First-principles data

crystal, symmetry, case, theory, remark, result
tetragonal BaTiO3, P4mm, "interstitial Li, with the pure elements as reservoirs", rev-vdW-DF2 with HSE06 band edges, the perfect host is probably unstable at 0 K; a lower state may be missing; not checked against measurements, E_form (E_F at midgap) -0.85 eV; defect charge state q (E_F at midgap) 1 e
ferroelectric orthorhombic HfO2, -, "complex formed by a F-on-O substitution and a Sc-on-Hf substitution (FO–ScHf), charge -1, spin 1/2, on the O site with 3 Hf at a mean 2.10 Å, about C1 symmetry, nucleus: O with 4 Hf at 2.11 to 2.25 Å, 2.25 Å from the atom with the most spin", DD-PBE0 on HSE06 geometries, this charge is never the stable one; the electron may be partly the host's own, ¹⁷O isotropic hyperfine coupling constant -14.0 MHz; electron–nuclear dipolar coupling constant T for ¹⁷O (A∥ = A_iso + 2T) -6.84 MHz; e²qQ/h for ¹⁷O 1.12 MHz; atomic spin population (Voronoi partitioning) 0.092 electrons
tetragonal Al3Nb, I4/mmm, Ir-on-Nb substitution (IrNb), RPBE on r2SCAN geometries, not checked against measurements, solution energy of Ir relative to bulk Ir and bulk Nb 0.45 eV
"zinc-blende ZnS(110), with one H2S for each top Zn, a third of them split into SH and H", -, "band of the S-H stretch of weakly hydrogen-bonded SH bonded to three Zn (one mode per cell) at the reacting site before the step S-H* + HfCl4 → S-HfCl3* + HCl, 1.2 nm² cell", PBEsol, -, harmonic wavenumber 2395 cm⁻¹
"Ni(CO)4 on Si-precovered (15.6 nm⁻²), Si-terminated NiSi2(111)", -, cell cross-section 1.15 nm^2, rev-vdW-DF2, -, net Bader charge of the adsorbate -0.06 e; adsorption-induced work function shift Δφ -0.12 eV; highest harmonic vibrational frequency of the adsorbate 2097 cm⁻¹
SiO2 film on the Si(001) substrate, -, O atom (bonded to 2 Si at 1.61 to 1.63 Å with an angle of 152°; 3.2 Å from the defect's centre; 0.4 Å into the amorphous SiO2 from the interface) at a regular Si-Si bond with added H (charge +1; 0.1 Å into the Si from the interface) in a stack, HSE06, "one small model of the interface; the passivant doesn't stay bonded at the defect; the named bond stays whole, and another breaks", net charge on O from ground-state IAO population analysis -0.89 e
amorphous GaZnO_x (Ga/Zn = 1/1), -, "Ga atom (bonded to 4 O and 1 H; to 5 O without the defect; 2.02 Å from the defect) at an O vacancy holding one H (charge +1; as H on metal; the missing O was bonded to 1 Ga and 3 Zn; nearest metals Zn at 1.9 Å, Zn at 1.9 Å, Ga at 2.0 Å, Zn at 2.4 Å and Zn at 3.7 Å)", HSE06 on r2SCAN geometries, such values missed their lab check; a learned potential made the glass, C_Q (e²qQ/h) of ⁷¹Ga 29.5 MHz
vacant O site near the boundary between non-crystalline HfO2 and non-crystalline SiO2 (model 2), -, "2.6 Å into the amorphous HfO2 from interface 1, total charge 0, reaction: the O vacancy + H2 → 2 H on its cations", r2SCAN + harmonic transition-state theory, one path at one site in one model; only H's modes are counted; no tunnelling; not checked against measurements, hydrogen-to-deuterium isotope effect on the forward reaction rate at 125 °C 2.0; hydrogen-to-deuterium isotope effect on the forward reaction rate at 400 °C 1.7